DFT results

Calculations on B on Al's site next to Li on Al's site in wurtzite AlN [P63mc] (charge -2) with DFT (r2SCAN) (remark: such values missed their lab check) yield an initial-state N 1s core-level binding energy shift relative to the pristine crystal for an atom 1.0 Å from the defect center of -1.60 eV, a nitrogen 1s initial-state core-level shift (CLS) in binding energy with respect to the pristine crystal, for the one atom with the lower value among 2 inequivalent types 2.3 Å from the center of the defect of -0.68 eV, an initial-state chemical shift of the nitrogen 1s binding energy, referenced to the perfect lattice, for the atom with the higher value of 2 distinct kinds lying 2.3 Å from the centre of the defect of -0.62 eV, a nitrogen 1s initial-state core-level shift (CLS) in binding energy with respect to the pristine crystal, for the one atom with the lower value among 2 inequivalent types 2.6 Å from the center of the defect of -2.14 eV, an initial-state chemical shift of the nitrogen 1s binding energy, referenced to the perfect lattice, for the atom with the higher value of 2 distinct kinds lying 2.6 Å from the centre of the defect of -1.98 eV and an initial-state N 1s core-level binding energy shift relative to the pristine crystal for an atom 3.1 Å from the defect center of -0.63 eV.